Simulation summary

According to DFT (r2SCAN), the (010) surface of In2ScAlN4 (space group Cm) (5.2 Å film) has an ionization potential of 4.80 eV. At the DFT (LDA) level, a (110) slab of CuAu (approx. thickness 10 Å, Ti instead of the outermost Au) (remark: doubtful) shows a density of states within about 0.2 eV of the Fermi level of 0.995 states/eV per atom. As measured, bulk IrO2 (rutile, P42/mnm) has a band gap of 0 eV (metallic, no gap). At the rVV10 level, rutile-type IrO2 (001) (4.8 Å thick film) shows a computed band gap of 0.00 eV. At the DFT (r2SCAN) level, WTaC (space group P3m1, trigonal) shows a lattice constant a of 3.087 Å and a lattice constant c of 4.756 Å. At the DFT (LDA) level, ordered W0.5Mo0.5N (space group P3m1, trigonal) shows a density of states within about 0.4 eV of the Fermi level of 0.648 states/eV per atom. Experimentally, InS (Pnnm) has a formation enthalpy of -138.1 kJ/mol (298.15 K). At the LAK level, InS (space group R3m, rhombohedral) (remark: doubtful: it includes the strain energy of another functional's geometry) shows a formation energy of -0.82 eV/atom. According to DFT (r2SCAN), TiY7N8 (space group Cm, monoclinic) (far configuration) (remark: doubtful) has an interaction energy of the pair (negative for attraction) of -0.061 eV. According to PBE+D3(BJ), an As dopant on a S site in ordered MoS0.5SeTe0.5 (space group P3m1, trigonal) (1 in every 4 substituted) has a lattice constant a of 3.314 Å, a lattice constant c of 12.69 Å, a mean distance from the doped site to its 3 nearest neighbours of 2.521 Å and a change in volume per atom of 0.154 %. Experiment gives undoped SiO2 (quartz, P3121) a band gap of 9.3 eV (single crystal, 298 K, indirect). According to HSE06@PBE, a neutral vacant O site (site 1 of 2) in SiO2 (space group P6_322, hexagonal) (simulation box of 36 atoms) has a computed widest gap near the Fermi level of 6.701 eV and a computed gap between filled and empty levels of 6.701 eV. Experimentally, TiO2 (phase not stated) has an electron affinity of 4.1 eV (from conduction band minimum versus vacuum). At the DFT (LDA) level, the (001) surface of TiO2-II (space group Pbcn) (9.8 Å film) shows an electron affinity of 4.75 eV. At the DFT (r2SCAN) level, ordered W0.5Mo0.5 (010) (space group Imma, orthorhombic) (8.9 Å thick film) shows a density of states within about 0.2 eV of the Fermi level of 0.710 states/eV per atom. According to DFT-PBE, ordered Hg0.5Zn0.5Se (11-20) (space group P3m1, trigonal) (4.1 Å thick film) (remark: doubtful: it includes the strain energy of another functional's geometry) has a surface energy of 0.17 J/m2.